Simulation summary

crystal	symmetry	functional	remark	formation energy [eV per atom]
Cu2Ag4Au2Al	Cm, No. 8	PBEsol	-	-0.06
RuIr2Cu2Al4	I-4m2	HSE06	doubtful: it includes the strain energy of another functional's geometry	-0.02